TlCaF3 [Imma] by HSE06 => calculated band gap Eg 5.27 eV
TlScSe2 [R-3m] by r²SCAN+rVV10 => calculated smallest direct band-gap energy Eg,dir 1.35 eV